First-principles data

[PBE] NiSbTe4 [P2/m, monoclinic], H_i⁰ defect, supercell of 24 atoms: electronic DOS in a window of about ±0.4 eV centered on the Fermi energy = 0.553 states/eV per atom
[PBEsol] Zn3Si2GeP6 [P31m] (remark: doubtful: the average over energy may be far from the value at the Fermi level itself, and can even change the other way): electronic DOS in a window of about ±0.4 eV centered on the Fermi energy = 0.208 states/eV per atom
[LDA] Ba2Ti6O13 [C2/m, monoclinic], Cl_O defect (site 1 of 7), 3.85% Cl substitution: electronic DOS in a window of about ±0.4 eV centered on the Fermi energy = 0.234 states/eV per atom
[PBEsol] TiIrO4 [Cmmm]: electronic DOS in a window of about ±0.4 eV centered on the Fermi energy = 0.368 states/eV per atom